{"compound": "ring cleavage of surface-bound cyclo[CCH(O)CH2CH2CCHCH2CH] to give the open-chain species CCHCH2CHCCH2CH2CHO* on Ru(0001)", "method": "rev-vdW-DF2", "C–C separation in the transition state of the bond undergoing scission [Å]": 2.00, "imaginary frequency of the transition state (magnitude, rigid slab) [cm-1]": 428, "net Bader charge on the adsorbate in the activated complex [e]": -1.16, "zero-point energy correction to the forward activation energy [eV]": -0.05}
{"compound": "Si3Ge (P-4m2) with C on 4.17% of the Si sites (1.5×10²¹ cm⁻³)", "system": "ordered alloy, periodic array of neutral dopants, site beside 4 Si, at the undoped r2SCAN lattice, site symmetry -42m, no spin-orbit coupling", "method": "LAK on r²SCAN geometries", "remark": "not checked against measurements; another form is close in energy, and other methods may prefer it", "host-core-aligned shift of the valence band maximum (VBM) with doping [eV]": 0.006, "unfolded spectral weight of the valence band maximum [%]": 94, "proportion of the VBM wavefunction residing on C [%]": 2.5, "dopant-induced CB edge shift (host-core reference) [eV]": -0.038, "conduction-band-edge spectral weight after doping [%]": 98, "C-projected weight of the conduction-band edge [%]": 0.0}
{"compound": "reaction Rh(C2H4)2(acac)(g) + 3 (CH3)2NNH2(g) → Rh(s) + 3 CH3NCH2(g) + 2 C2H4(g) + 3 HCN(g) + 2 CO(g) + 13/2 H2(g)", "system": "acac: acetylacetonate", "method": "r²SCAN+rVV10//rev-vdW-DF2", "remark": "this method missed its lab check, putting depositions too far uphill", "electronic energy change of the reaction, ΔE [eV]": 10.20, "ΔG at 200 °C with each gas at 1 bar [eV]": -0.51, "ΔG at 300 °C with each gas at 1 bar [eV]": -2.32, "ΔG at 400 °C with each gas at 1 bar [eV]": -4.14}
{"compound": "amorphous mixed oxide of indium, gallium and zinc in the atomic proportions 3:1:2", "system": "In atom (neighbours O at 2.08, 2.11, 2.13, 2.21 and 2.22 Å; H at 2.08 Å; nearest metal Zn at 3.09 Å; 2.08 Å from the defect) at interstitial H (charge 0; as H on metal; nearest metals Zn at 1.9 Å, In at 2.1 Å, In at 2.4 Å, Zn at 2.8 Å and In at 3.3 Å)", "method": "HSE06 on r²SCAN geometries", "remark": "a learned potential made the glass; the structure isn't a minimum in HSE06; this method's Ga and In couplings were 30 to 70% too small in two measured radicals; the isotropic part lacks core polarization; this form is never the stable one in HSE06", "isotropic hyperfine interaction with the indium-115 nucleus [MHz]": -317, "A_min(¹¹⁵In) (hyperfine principal value of smallest magnitude) [MHz]": -301, "middle eigenvalue of the In-115 hyperfine matrix (ordered by magnitude) [MHz]": -322, "¹¹⁵In hyperfine interaction along the principal axis of strongest coupling [MHz]": -328}
{"compound": "an O vacancy in a stack of amorphous HfO2 between Pt(111) electrodes", "system": "2.1 Å from the electrode's outer plane at interface 2, at a site bonded to 2 Hf + 1 Pt, 9.9×10¹³ per cm²", "method": "LAK", "remark": "one site in one model; run without spin; not checked against measurements", "ΔEf at the gate-electrode Fermi level, O2 molecules as reference [eV]": 1.61, "ΔE(O at this site → O interstitial inside the metal electrode), negative if downhill [eV]": 2.58, "energy change on moving this site's O atom to the closer interface (negative if energetically favorable) [eV]": 0.15}
{"compound": "bare W(110)", "system": "reaction HfCp(NMe2)3 → C11H22HfN3* + H* (by C-H scission; HfCp(NMe2)3 = (cyclopentadienyl)tris(dimethylamido)hafnium) at a full inhibitor layer of 3-hexyne (bound by hexyne → C6H9* + ½ H2; 3.4 per nm²), 1.48 nm² cell", "method": "rev-vdW-DF2//r²SCAN+rVV10", "remark": "not checked against measurements", "saddle-point energy relative to the isolated reactants [eV]": 2.06, "surface reaction barrier starting from the adsorbed state [eV]": 2.77, "ΔETS = ETS(with inhibitor) − ETS(without inhibitor), best site on each surface [eV]": 4.73}
{"compound": "isolated Sr atom on defective free-standing ML 1H-MoS2 (one V_S, upper S sublayer)", "method": "r²SCAN+rVV10", "remark": "this method missed its lab check", "E_bind at the most favourable binding site, free-atom reference, positive when bound [eV]": 4.43, "E_f at the lowest-energy site (μ_Sr = bulk Sr) [eV]": -2.45, "energy of the lowest-energy site referenced to the adatom on the pristine sheet [eV]": -2.70}
{"compound": "layered hexagonal (held flat) Al0.75Sc0.25N with La on 8.33% of the cation sites", "system": "clamped to the wurtzite phase's (0001) plane at +1% biaxial strain, one quasi-random Al32Sc12La4N48 cell", "method": "r²SCAN+rVV10", "effective number of nearest neighbors of Al": 3.5, "average bond length of Al [Å]": 1.876, "effective number of nearest neighbors of La": 4.4, "average bond length of La [Å]": 2.282, "effective number of nearest neighbors of Sc": 4.1, "average bond length of Sc [Å]": 2.057}
{"compound": "gas-phase ligand exchange Cu(P(CH3)3)Cp + AlH3 → CuH(P(CH3)3) + AlH2Cp", "method": "ωB97X-D3(BJ)", "r(Cu–H) for the bond formed in the first product [Å]": 1.54, "MBO of the newly formed Cu–H bond in product 1": 0.95, "Hirshfeld charge of Cu in the first product [e]": 0.06, "length of the newly formed Al–C bond in the second product [Å]": 2.23, "Al–C Mayer bond order in the second product (new bond)": 1.88, "Hirshfeld (stockholder) charge on the second product's Al atom [e]": 0.40}
{"compound": "Σ11(441)/(-2-25)[1-10] asymmetric tilt GB in fcc Al", "method": "PBEsol", "remark": "not checked against measurements; a lower structure may exist; the work of separation may be too high; may not be converged", "work of separation, W_sep [J/m²]": 1.82}
{"compound": "Si0.5Ge0.5(100)(2×1) with two H per dimer (one on each atom)", "system": "etch step (*Ge)2Si(OH)2 + H2O(g) → (*Ge)Si(OH)3 + *GeH (H2O breaking the Si-Ge back bond; once the site has reacted with 1 H2O), at the Si that starts bonded to O at 1.64, O at 1.65, Ge at 2.38 and Ge at 2.39 Å, whose 2.38 Å bond breaks, 1.22 nm² cell", "method": "HSE06-D3(BJ)//r²SCAN+rVV10", "remark": "r2SCAN+rVV10 missed its lab check on barriers; one random arrangement of the alloy", "E_act (adsorbed reactants → TS) [eV]": 1.15, "ΔETS vs. isolated reactants [eV]": 0.69, "reverse activation barrier [eV]": 1.30}
{"compound": "elementary step Si2H6* → SiH3SiH2* + H* on F-covered Mo(110) with 10.7 preadsorbed F atoms per nm²", "system": "1.12 nm² cell", "method": "harmonic transition-state theory on r²SCAN+rVV10//rev-vdW-DF2", "remark": "the same calculation in rev-vdW-DF2 missed its lab check on clean surfaces' barriers; the layer rearranges into a higher form than its reference, and a lower one may exist; the layer has a lower arrangement that the search missed", "log10 of the reverse reaction rate per site in s⁻¹ at unit coverages and 300 °C": -6.6}
{"compound": "clean NiSi(010) (Pnma setting, b the shortest axis)", "system": "C atom (bonded to H and 2 C, and to Si of the surface; one of 3 alike) of intact adsorbed aniline, coverage 0.89 per nm²", "method": "PBEsol ΔSCF on r²SCAN+rVV10 geometries", "remark": "not checked against measurements; the thin slab distorts; the surface is metastable, as it has a lower form", "EB(C 1s) + φ(adsorbate-free surface) − EB(C 1s of aniline gas, site bonded to H and 2 C with heavy atoms at 1.39 and 1.40 Å) [eV]": -0.37}
{"compound": "rutile-type TiO2–SnO2 superlattice with (100) interfaces", "system": "3 and 1 cation planes in turn, stress-free, space group P2, the ideal rutile cell's axes, single domain at 0 K and fixed strain", "method": "r²SCAN+rVV10 with PBEsol's Born charges and ε∞", "remark": "this method missed its lab check; functionals disagree on whether it's polar; the cell is polar, so this may be a frozen ferroelectric's response; undoped rutile TiO2 comes out much too soft", "static relative permittivity εr (lowest principal value)": 39.3, "middle eigenvalue of ε_static": 65.4, "maximum principal static relative permittivity": 580}
{"compound": "TiO2 in the rutile structure with Hf occupying 1 of the Ti sites in 8 formula units", "system": "(001) film at -2% biaxial strain, space group C2/m", "method": "PBEsol", "remark": "not checked against measurements", "ΔE_strain relative to the unstrained structure [meV per formula unit]": 28.2, "average biaxial stress (+ tensile, − compressive) [GPa]": -7.4}
{"compound": "fluorinated hexagonal wurtzite (P6_3mc) ZnO(10-10) with 11.9 F/nm²", "system": "ligand transfer F* + SiCl4 → Cl* + SiFCl3, which hands Cl to a top Zn atom (originally bonded to 4 F and 1 O), 1.34 nm² cell", "method": "RPBE//r²SCAN+rVV10", "remark": "r2SCAN+rVV10 missed its lab check on barriers; the surface is metastable, as it has a lower form", "E(TS) − E(adsorbed state) [eV]": 0.84, "ΔETS (relative to the separated reactants) [eV]": 1.24, "reverse barrier from the adsorbed products [eV]": 1.73, "Ea,overall (largest rise from any state to a later one, incl. desorption) [eV]": 1.24}
{"compound": "alpha-quartz silica", "system": "gold incorporated on the silicon sublattice, charge +1, spin 1, about C1 symmetry, nucleus: O with 2 Si at 1.59 to 1.63 Å, 4.06 Å from the atom with the most spin", "method": "HSE06", "site-projected net spin of p character (PAW sphere) [electrons]": 0.048}
{"compound": "c-indium oxide", "system": "defect pair of tin incorporated on the indium sublattice and the oxygen self-interstitial, charge +1, on the In site with 6 O at 2.13 to 2.23 Å", "method": "r2SCAN", "remark": "such values missed their lab check, which had only other elements", "initial-state In 3d core-level binding energy shift relative to the pristine crystal for an atom 3.1 Å from the defect center [eV]": 0.47, "initial-state In 3d core-level binding energy shift relative to the pristine crystal for an atom 3.2 Å from the defect center [eV]": 0.27, "initial-state In 3d core-level binding energy shift relative to the pristine crystal for an atom 3.3 Å from the defect center [eV]": 0.42, "initial-state In 3d core-level binding energy shift relative to the pristine crystal for an atom 3.4 Å from the defect center [eV]": 0.45, "initial-state In 3d core-level binding energy shift relative to the pristine crystal for an atom 3.5 Å from the defect center [eV]": 0.40, "initial-state In 3d core-level binding energy shift relative to the pristine crystal for an atom 4.0 Å from the defect center [eV]": 0.51}
{"compound": "amorphous In-Zn oxide (In:Zn = 5:1)", "system": "In atom (with a share of the trapped electrons; neighbours O at 2.16, 2.18, 2.26, 2.33 and 2.62 Å; nearest metal In at 2.76 Å; 2.53 Å from the defect) at interstitial H (charge -1; as a hydroxyl; nearest metals In at 2.5 Å, In at 2.6 Å, In at 2.6 Å, In at 2.7 Å and In at 3.0 Å)", "method": "r2SCAN", "remark": "a learned potential made the glass; it may ionize in a larger cell; metals trap two of the electrons, and in HSE06 such forms are almost never as stable as charge +1; includes a lasting rearrangement of the glass", "Δns in the atomic sphere relative to the same atom without the defect": 0.13}
{"compound": "reaction Al(CH3CH(CH2)CH3)2(EtCp)* → Al(CH3CH(CH2)CH3)(EtCp)* + CH3CH(CH2)CH3* on Al/Ni-terminated NiAl(110)", "method": "rev-vdW-DF2", "remark": "this method puts whole depositions too far uphill", "ΔrE for separately adsorbed species [eV]": -0.31}
{"compound": "hydrogenated amorphous silicon carbonitride (SiCN:H) with 21% H (modelled as Si46N32C26H28)", "system": "reaction Si-H + H2O → Si-OH + H2 of one molecule with one Si-H bond, at one 1.49 Å bond picked as typical, with the attacked Si bonded to 1 H, 1 N and 2 C, and the leaving H to 1 Si", "method": "PBE0-D3(BJ) on r²SCAN+rVV10 geometries", "remark": "the same calculation in r2SCAN+rVV10 missed its lab check on reaction energies; the glass is a bond-switching model; other bonds change too; this glass's gap and easiest reactions may be those of defects", "final-state energy relative to the free reactant molecule and pristine glass (by-product in the gas phase, negative if exoergic) [eV]": -0.81}
{"compound": "amorphous mixed oxide of indium, gallium and zinc in the atomic proportions 3:2:1", "system": "O atom (bonded to 3 In and 1 Zn at 1.93 to 2.27 Å), defect-free, quenched sample 2", "method": "r²SCAN with semicore states", "remark": "such values missed their lab check; a learned potential made the glass", "NQCC C_Q for ¹⁷O [MHz]": -1.64}
{"compound": "diamond-cubic Ge", "space_group": "Fd-3m", "system": "C on Ge's site, neutral, 1e20 defects/cm³", "method": "r²SCAN + T-matrix and Boltzmann transport", "remark": "this method missed its lab check", "lattice thermal conductivity at 300 K with a boundary scattering length of 20 nm [W/mK]": 7.06, "lattice thermal conductivity at 300 K with a boundary scattering length of 100 nm [W/mK]": 14.4, "lattice thermal conductivity at 300 K with a boundary scattering length of 1000 nm [W/mK]": 26.6}
{"compound": "diamond cubic silicon", "system": "tin–vacancy pair, net spin 2 μB at charge 0 and 1 μB at charge -1", "method": "r2SCAN", "remark": "it has rearranged away from the named sites; the spin is unsure", "mass-weighted structural difference ΔQ = (Σ mi ΔR_i²)^½ between charge states 0 and -1 [amu^½ Å]": 0.60, "maximum atomic displacement between charge states 0 and -1 [Å]": 0.04}